CsHSn [Ama2]
functional: DFT-r2SCAN
vt (polycrystal): 1.190 km s⁻¹
elastic Debye temperature θD: 121.7 K

LuO4Sb [C2/c]
functional: DFT-PBEsol
heat of formation: -2.4 eV atom⁻¹

AsCoPd [F-43m], on the lattice of RuPdAs
functional: r2SCAN+rVV10
magnetic moment per atom: 0.4 μB/atom

FeMn2Ta3 [P4/mmm], on the lattice of V3Mn2Fe
functional: DFT (LDA)
average DOS within approximately ±0.2 eV of the Fermi level: 0.553 states/eV per atom
maximum local spin moment: 0.000 μ_B

CaInP [P3m1]
functional: PET-OMat-S (machine-learned potential)
remark: without LO-TO splitting
highest optical phonon frequency at Γ: 245 1/cm

Al3Ta4 [P6/mmm]
functional: DFT-PBEsol
average DOS within approximately ±0.2 eV of the Fermi level: 0.812 states/eV per atom

O8TiZn6 [Fm-3m], +1.5% uniaxial strain along [111], other dimensions held
functional: r2SCAN+D3(BJ)-ATM
calculated lowest direct bandgap: 2.066 eV

H6LaNaOs [F-43m]
functional: PET-MAD-S 1.6 (machine-learned potential)
V/N: 11 A^3/atom

GeRh2Zn [P4/mmm]
functional: DFT (LDA)
average DOS within approximately ±0.2 eV of the Fermi level: 0.363 states/eV per atom
average Fermi velocity: 4.586 10⁵ m/s

ordered W0.5Mo0.5Ge0.5Si1.5 [P4/mmm]
functional: DFT-PBEsol
heat of formation: -0.4 eV atom⁻¹

InPdTa [Cmcm]
functional: DFT-HSE06
average DOS within approximately ±0.2 eV of the Fermi level: 0.286 states/eV per atom

GeMoPdSi [Pmn2_1]
functional: DFT-HSE06
heat of formation: -0.2 eV atom⁻¹

S4V5 [I4/m]
functional: PBEsol+SOC
average DOS within approximately ±0.2 eV of the Fermi level: 0.643 states/eV per atom

IrRbTe2 [P6_3/mmc]
functional: DFT-r2SCAN
ρ: 7.492 g/cc
average nearest-neighbor distance: 2.933 Å
lattice parameter a: 4.129 Å
unit-cell parameter c: 16.00 Å
Rb-site bond length averaged over the 6 nearest neighbours: 3.617 Å

ordered In0.4Ga0.2Al0.4P [R3m], at 1 GPa
functional: DFT-HSE06
calculated lowest direct bandgap: 1.937 eV

Cd2MgS2Se [I-4m2], +2.4% biaxial strain in the (001) plane
functional: DFT-r2SCAN
strain energy: 3.800 meV atom⁻¹
average of the two in-plane principal stresses (tension taken as positive): 1.006 GPa

Hf2S3Se3V [P3m1]
functional: optB88-vdW
remark: doubtful: it includes the strain energy of another functional's geometry
heat of formation: -1.3 eV atom⁻¹

Al2Ga2N3P [P3m1]
functional: PET-OMat-S (machine-learned potential)
remark: without LO-TO splitting
highest optical phonon frequency at Γ: 709 1/cm

Ta4GaC2As [P-6m2]
functional: SOGGA
heat of formation: -0.6 eV atom⁻¹

ScTi5W2Zn4 [I4/mmm]
functional: DFT (LDA)
calculated bandgap: 0.0 eV

Ca3Nb2O8 [R-3m]
functional: DFT-HSE06
calculated lowest direct bandgap: 5.821 eV

LuZr2NbO8 [I-4]
functional: DFT-PBEsol
lowest optical phonon frequency at Γ (imaginary shown as negative): 105.7 1/cm
mean electronic dielectric constant ε∞: 5.459
mean long-wavelength refractive index: 2.337
extraordinary minus ordinary refractive index: -0.069

Co7NiTi4 [P2/m], at 5 GPa
functional: DFT-HSE06
calculated bandgap: 0.0 eV

BeCd3S2Te2 [Fmm2]
functional: PET-OMAD-S (machine-learned potential)
V/N: 26 A^3/atom